Computed values

Q: What does r²SCAN and HSE06 give for Gd3CuSiS7 in P63 (remark: signs depend on the cell's orientation)?
A: The e14 coefficient is -0.07 C/m², the e15 coefficient is -0.26 C/m², the e31 coefficient is -0.44 C/m² and the e33 coefficient is 1.22 C/m².